DFT results

When a Gd atom occupying an Al lattice site (Gd$_{Al}$) in monoclinic Al$_7$BN$_8$ (Cm) (chemically ordered alloy, 4b site, 4 N neighbors, mean bond length 1.90 Å) is calculated with HSE, the d$_{min}$(Gd–N), q = +2 is 2.16 Å, the Gd displacement from the ideal lattice site, charge state +2 is 0.80 Å, the d$_{min}$(Gd–N), q = 0 is 2.15 Å, the Gd displacement from the ideal lattice site, charge state 0 is 0.06 Å, the d$_{min}$(Gd–N), q = -1 is 2.20 Å and the Gd displacement from the ideal lattice site, charge state -1 is 0.12 Å.